Q: What does DFT-r2SCAN give for tetragonal intermetallic BaZnAl3 [I4mm, No. 107]?
A: The density of states N(E) averaged over approximately E_F ± 0.2 eV is 0.329 states/eV per atom.